{"formula": "Al4Cu2Ir2Ru", "sg": "C2", "case": "manganese-for-ruthenium substitution, 1-in-4 replacement", "xc": "BLYP", "average DOS within approximately ±0.4 eV of the Fermi level [states/eV per atom]": 0.621, "spin polarization near EF [%]": 4.56, "total magnetization of the cell [μ_B]": 3.001, "largest local magnetic moment (spin contribution) [μ_B]": 1.888}
{"formula": "rock-salt HfN", "sg": "Fm-3m", "xc": "LDA", "average DOS within approximately ±0.4 eV of the Fermi level [states/eV per atom]": 0.310}
{"formula": "Sc5Si2As", "sg": "Fmmm", "xc": "r²SCAN", "average DOS within approximately ±0.4 eV of the Fermi level [states/eV per atom]": 1.093}
{"formula": "L12 PtFe3", "case": "zinc-for-platinum substitution, dopant: Zn, 25%", "xc": "HSE06", "remark": "doubtful: the cells may be in different spin or electronic states, so their differences needn't come from the stated change", "average DOS within approximately ±0.4 eV of the Fermi level [states/eV per atom]": 0.308, "spin polarization near EF [%]": -36.69, "total magnetization of the cell [μ_B]": 38.66, "largest local magnetic moment (spin contribution) [μ_B]": 3.274}
{"formula": "Al5In3N6P2", "sg": "P3m1", "xc": "mBEEF", "average DOS within approximately ±0.4 eV of the Fermi level [states/eV per atom]": 0.051}
{"formula": "Pt3Ir", "sg": "Pm-3m", "case": "neutral vacancy on the iridium sublattice, supercell of 32 atoms", "xc": "HSE06", "average DOS within approximately ±0.4 eV of the Fermi level [states/eV per atom]": 1.040}
{"formula": "NbW7", "sg": "P4/mmm", "xc": "rev-vdW-DF2", "average DOS within approximately ±0.4 eV of the Fermi level [states/eV per atom]": 0.416}
{"formula": "InAg5", "sg": "R3m", "case": "tin-for-indium substitution, 1-in-4 replacement", "xc": "HSE12s", "remark": "doubtful", "average DOS within approximately ±0.4 eV of the Fermi level [states/eV per atom]": 0.230}
{"formula": "Y8Ge5Sn", "sg": "I-4", "xc": "HSE06", "average DOS within approximately ±0.4 eV of the Fermi level [states/eV per atom]": 0.338}
{"formula": "Ga2Ti6As", "sg": "P-62m", "xc": "WC", "average DOS within approximately ±0.4 eV of the Fermi level [states/eV per atom]": 0.925}
{"formula": "MgY8S4", "sg": "C2/m", "xc": "HSE06", "average DOS within approximately ±0.4 eV of the Fermi level [states/eV per atom]": 0.576}
{"formula": "MgLaGa2Al", "sg": "I-4m2", "case": "neutral Ga vacancy, 25-atom cell", "xc": "r2SCAN+SOC", "average DOS within approximately ±0.4 eV of the Fermi level [states/eV per atom]": 0.341}